compound, space group, case, theory, result
TiPtSe4, -, "Nb replacing Ti (NbTi) in a sheet, 1 out of 6", r2SCAN, a 3.621 angstrom; cell length b 6.038 angstrom; thickness between the outermost atoms 3.408 angstrom; mean dopant–neighbour distance over the 6 closest atoms 2.601 angstrom; relative change in area per atom 0.166 %
tetragonal Ba2ZrTiN4, #99, "C replacing N (CN) (next to 1 Zr), 1 out of 16", r2SCAN, a 4.064 angstrom; lattice parameter c 8.376 angstrom; d_avg (doped site to nearest atom) 2.162 angstrom; lattice volume change on a per-atom basis 1.011 %
ordered AuBr0.5I0.5, -, two-dimensional crystal, PBEsol, a 5.796 angstrom; cell length b 5.977 angstrom; thickness between the outermost atoms 4.177 angstrom
tetragonal TiGaAl, #141, -, r2SCAN, a 3.941 angstrom; lattice parameter c 24.07 angstrom